amorphous Ga2O3, Ga atom (neighbours O at 1.84, 1.89, 1.91, 1.94 and 2.12 Å; nearest metal Ga at 2.84 Å; 1.95 Å from the defect) at an O vacancy (charge +2; the missing O was bonded to 3 Ga; nearest metals Ga at 1.9 Å, Ga at 1.9 Å, Ga at 2.0 Å, Ga at 3.1 Å and Ga at 3.2 Å)
functional: r²SCAN ΔSCF
remark: not checked against measurements; a learned potential made the glass; without the cell's charged background, about 0.2 eV higher per unit of positive charge
Ga 2p core-level binding energy shift relative to the Ga average in the defect-free film: 0.35 eV

TiN(100) at zero adsorbate coverage, etch step CF4(g) → CF3 (on 2 Ti) + F (on 1 Ti) (CF4 breaking its C-F bond), lateral cell area of 1.16 nm²
functional: RPBE//r²SCAN+rVV10
remark: not checked against measurements
reactant adsorption energy before reaction (negative means binding): 0.22 eV
energy of the product relative to the separated reactants: -1.62 eV

monoclinic ZrO₂ (P2₁/c), Mn substituting for Zr (Mn_Zr), charge -1, spin 2, about C1 symmetry, nucleus: O with 3 Zr at 2.09 to 2.19 Å and 1 Mn at 2.28 Å, 2.28 Å from the atom with the most spin
functional: HSE
¹⁷O Fermi contact term: -10.7 MHz
uniaxial hyperfine constant b of the oxygen-17 nucleus (A∥ = a + 2b): -1.80 MHz
¹⁷O NQCC: -0.91 MHz
quadrupolar asymmetry parameter ηQ: 0.20
N↑ − N↓ in the atom's Voronoi cell: 0.046 electrons
s contribution to the site's PAW-sphere spin magnetisation: 0.005 electrons

alpha-quartz GeO₂, vacancy–H complex (V_Ge–Hᵢ), charge 0, spin 1/2, about C1 symmetry, nucleus: O with 2 Ge at 1.74 to 1.75 Å, 2.9 Å from the atom with the most spin
functional: DD-PBE0 on HSE06 geometries
¹⁷O Fermi contact term: -7.88 MHz
uniaxial hyperfine constant b of the oxygen-17 nucleus (A∥ = a + 2b): -2.22 MHz
¹⁷O NQCC: -7.60 MHz
N↑ − N↓ in the atom's Voronoi cell: 0.011 electrons

LiF (100) surface, ligand transfer F* + SiHCl(CH3)2 → H* + SiFCl(CH3)2, which hands H to a top Li atom (originally bonded to 5 F), lateral cell area of 1.18 nm²
functional: rev-vdW-DF2//r²SCAN+rVV10
remark: r2SCAN+rVV10 missed its lab check on barriers; a lower path may exist; a surface atom is also pulled from its site; the product has a lower form; the saddle may be that of another motion
overall energy barrier, desorption included (largest energy rise from any state to any later state): 3.24 eV

Si on an Al site at the Al-terminated θ-CuAl₂(001)/N-terminated WC-type TaN(0001) coincidence interface, one solute atom per 1.08 nm², with TaN strained 0.1% and -3.7% to fit a 3:15 surface-cell match at 15° rotation
functional: r²SCAN
remark: this method missed its lab check; an idealized interface, with no sites tried inside the TaN; may depend strongly on the coverage; the conductor would break within itself first; the fracture surfaces are metastable
Rice-Wang ΔW_sep per solute, solute retained on the cleaved CuAl₂ surface (< 0 embrittling): -0.14 eV
shift in the work of separation per unit interface area due to segregation, for cleavage leaving the solute on CuAl₂: -0.02 J/m²

elementary step Rh(CH₂CHCH₂)(CO)₂* → Rh(CH₂CHCH)(CO)₂* + H* on RhAl(110) (Al/Rh termination, C₂H₅ precoverage 4.0 nm⁻²), simulation cell of 1.01 nm² in the surface plane
functional: harmonic transition-state theory on optB88-vdW//rev-vdW-DF2
remark: the same calculation in rev-vdW-DF2 missed its lab check on clean surfaces' barriers; the layer rearranges into a higher form than its reference, and a lower one may exist; the barrier may be too high, as the path starts above the reactants' lowest state; may be too fast, as any rise to the separated fragments isn't counted
log10 k_fwd (s⁻¹) at 200 °C: -2.6
log10 k_fwd (s⁻¹) at 300 °C: 0.1
log10 k_fwd (s⁻¹) at 400 °C: 2.1

clean m-HfO₂(001), C atom (bonded to F and 2 C, and to Hf of the surface) of intact adsorbed hexafluorobutadiene, adsorbed at a surface density of 0.95 × 10¹⁴ per cm²
functional: HSE06 ΔSCF on r²SCAN+rVV10 geometries
remark: its lab check passed, but had no case like this; the surface is metastable, as it has a lower form; at best metastable, as a reacted form is lower; a bond of the surface opens
binding energy Eb of the carbon 1s level with respect to the vacuum level of the surface without adsorbates (calibrated to one measured line): 292.07 eV

protonolysis channel of the gas-phase SnCl₄ + (CH₃)₂NNH₂ reaction leading to Sn(CH₃N(CH₃)NH)Cl₃ + HCl
functional: transition-state theory with Eckart tunneling on ωB97M-V//ωB97X-D3(BJ)
remark: this method missed its lab check on rates
log10 of the per-collision reaction probability at 100 °C in the high-pressure limit: -12.4
log10 of the per-collision reaction probability at 200 °C in the high-pressure limit: -10.9
log10 of the per-collision reaction probability at 300 °C in the high-pressure limit: -10.0
log10 of the per-collision reaction probability at 400 °C in the high-pressure limit: -9.3

solid Cr(C8H10O2)(CO)3 (C8H10O2 has SMILES COc1cccc(OC)c1), crystalline molecular solid, Pnma symmetry, primitive-cell Z = 8
functional: PBE0-D4//rev-vdW-DF2
remark: the same calculation in rev-vdW-DF2 missed its lab check on differences between like compounds; melting and decomposition are ignored; this method overstates metal-organics' vapor pressures, on average over tenfold; the volume may be wrong, to judge by measurements
decimal logarithm of the saturated vapour pressure in Pa at 25 °C: -2.0
decimal logarithm of the saturated vapour pressure in Pa at 100 °C: 1.8
decimal logarithm of the saturated vapour pressure in Pa at 150 °C: 3.6
decimal logarithm of the saturated vapour pressure in Pa at 200 °C: 4.9
T_sub at a vapor pressure of 1 Torr: 381 K

bare (0001) surface of α-Al₂O₃, reaction SiCl3* → SiCl2* + Cl* (further dissociation; following Si2Cl6 → SiCl3* + SiCl3*; the grafted Si is bonded to one O of the surface; SiCl3 = trichlorosilyl), 1.37 nm² slab cell
functional: transition-state theory on r²SCAN+rVV10
remark: not checked against measurements
log k (base 10, s⁻¹) relative to the beginning of the reaction pathway, T = 100 °C: 11.4
log k (base 10, s⁻¹) relative to the beginning of the reaction pathway, T = 200 °C: 11.7
log k (base 10, s⁻¹) relative to the beginning of the reaction pathway, T = 300 °C: 11.9
log k (base 10, s⁻¹) relative to the beginning of the reaction pathway, T = 400 °C: 12.0

free-standing Hf₀.₅Zr₀.₅O₂ slab (parent phase: polar orthorhombic Pca21, orientation: (111), cation layers: 6), polar axis c, Hf and Zr in alternate planes, with 1 × (OH⁻ added on the positive face and H⁺ added on the negative face), doped with 1 Sr for Hf and 1 O vacancy per 45 Å² cell, dopants in the outermost cation layer at the polarization's negative face
functional: r²SCAN+rVV10
remark: not checked against measurements; includes a lasting rearrangement of the host
E_sol (from rock-salt SrO, releasing m-HfO₂): -1.395 eV per Sr

perovskite KNbO3, (111) film at 0% biaxial strain, space group Cm, pseudocubic axes a ≤ b ≤ c, single domain at 0 K and fixed strain
functional: r²SCAN+rVV10 with PBEsol's Born charges and ε∞
remark: this method missed its lab check; functionals give different space groups; the cell is polar, so this may be a frozen ferroelectric's response
large-signal out-of-plane permittivity over ±1 MV/cm: 50.5
out-of-plane induced polarization at 1 MV/cm (stiffer sense): 4.17 μC cm⁻²
energy density ∫E dP on charging to 1 MV/cm in the stiffer of the two out-of-plane directions: 2.08 J/cm³

GaP (gallium phosphide), Cr substituting for Ga (Cr_Ga), -1 charge state with 4 unpaired e⁻
functional: GGA-PBEsol
remark: rough, as its electronic state depends on the k-points; sensitive to a small gap between the defect's levels
force constant k of the Cr–P stretch (3 nearest P atoms): 7.1 eV/Å²
spring constant along the line from chromium to the 4th closest phosphorus atom: 6.6 eV/Å²

gas-phase abstraction reaction of Br atoms with SiH₃N(CH₃)₂ to give SiH₃N(CH₂)(CH₃) and HBr
functional: collision-limit rate theory on ωB97M-V//ωB97X-D3(BJ)
remark: no saddle was found, and the real rate may be far lower
upper limit to log₁₀ k at 100 °C (high-pressure limit, k in cm³ molecule⁻¹ s⁻¹): -10.8
upper limit to log₁₀ k at 200 °C (high-pressure limit, k in cm³ molecule⁻¹ s⁻¹): -10.1
upper limit to log₁₀ k at 300 °C (high-pressure limit, k in cm³ molecule⁻¹ s⁻¹): -9.8
upper limit to log₁₀ k at 400 °C (high-pressure limit, k in cm³ molecule⁻¹ s⁻¹): -9.5

a-In-Ga-O (cation ratio In:Ga = 2:1), Ga atom (bonded to 5 O; 3.88 Å from the defect) at an O vacancy holding one H (charge +1; as H on metal; the missing O was bonded to 4 In; nearest metals In at 2.0 Å, In at 2.3 Å, In at 2.4 Å, In at 2.5 Å and In at 3.3 Å)
functional: LAK on r²SCAN geometries
remark: such values missed their lab check; a learned potential made the glass; includes a lasting rearrangement of the glass
nuclear quadrupole coupling constant C_Q of ⁷¹Ga: -9.5 MHz

rearranged clean β-Si₃N₄(0001) + 5.3 Cl(ads) per nm², reaction HCl(g) → Cl(surface) + 1/2 H2(g), lateral cell area of 1.50 nm²
functional: rev-vdW-DF2//r²SCAN+rVV10
remark: not checked against measurements; a rebuilt layer, which a real surface needn't reach; its edge-sharing tetrahedra may be unusually reactive
mean ΔE_rxn from zero up to this coverage: -1.32 eV

reaction of adsorbed TiF₄ with adsorbed SiI₃ to adsorbed TiF₃ and adsorbed SiFI₃ on Si/Ti-terminated C54-TiSi₂(131) (axes a < b < c)
functional: harmonic transition-state theory on rev-vdW-DF2
remark: this method missed its lab check on barriers; an adsorbate has partly split; close to its periodic image, so may depend on the cell's size; only an estimate, as no saddle converged
common logarithm of the rate constant of the back reaction in s⁻¹ per site, at 300 °C and unit coverages: 0.7

reactant complex of the gas-phase reaction Ru(acac)2(CO) + cyclo[NHSiH2NHSiH2] → RuH(cyclo[NSiH2NHSiH2])(acac)2(CO), singlet; second reactant: a molecular model of a silazane ring of two Si; surface modeled: silicon nitride; acac: acetylacetonate
functional: PW6B95-D3(BJ)//ωB97X-D3(BJ)
remark: not checked against measurements; a structure keeps a stray imaginary mode
enthalpy at 298 K with respect to the infinitely separated reactants: -103.1 kJ/mol

Ir(cod)Cp adsorbed on Ir(111) precovered with 5.6 NH per nm², 1.61 nm² cell, cod: 1,5-cyclooctadiene
functional: RPBE//rev-vdW-DF2
remark: the same calculation in rev-vdW-DF2 missed its lab check on clean surfaces; the layer has a lower arrangement that the search missed; the search may have missed a lower arrangement of the layer; it binds differently on the clean surface
change in adsorption energy relative to the clean surface (positive = weaker binding): -0.24 eV

Al₈SbAs₇ (F4̄3m), Ge substituting for Sb (Ge_Sb), ordered compound, μi set to the pure elements
functional: r²SCAN with HSE06 band edges
remark: not checked against measurements
E_form (EF at midgap): 0.80 eV
favored charge state for the Fermi level at the gap center: -1 e

amorphous In-Ga-Zn oxide (In:Ga:Zn = 1:3:6), In atom (bonded to 5 O at 2.12 to 2.23 Å), defect-free, quenched sample 6
functional: HSE06 on r²SCAN geometries
remark: such values missed their lab check, which had only other elements; a learned potential made the glass
C_Q(¹¹⁵In): 202 MHz

Cl transfer to the surface (SiCl₄* → SiCl₃* + Cl*) on the Si-terminated (112) slab of tetragonal WSi₂ with a preadsorbed N layer of 7.2 atoms nm⁻², simulation cell of 1.24 nm² in the surface plane
functional: rev-vdW-DF2
remark: the barrier may be too high, as the path starts above the reactants' lowest state; the saddle has no imaginary mode on a rigid slab; the surface itself rearranges; the layer rearranges into a higher form than its reference, and a lower one may exist
TS Si···Cl distance (bond cleavage): 2.13 Å
net charge on the adsorbate at the saddle point (Bader partitioning): -0.33 e
ZPE(TS) − ZPE(reactant state): -0.03 eV

AlN (aluminum nitride), Ge–vacancy complex (Ge_Al–V_Al), charge +1, spin 3/2, about Cs symmetry, nucleus: N with 3 Al at 1.88 to 1.89 Å, with the most spin, mean of 2 alike
functional: PBEsol on HSE06 geometries
a_iso(¹⁴N): 6.99 MHz
dipolar hyperfine coupling T of ¹⁴N (A∥ = A_iso + 2T): 10.4 MHz
quadrupolar coupling constant CQ for nitrogen-14: 4.57 MHz
N↑ − N↓ in the atom's Voronoi cell: 0.707 electrons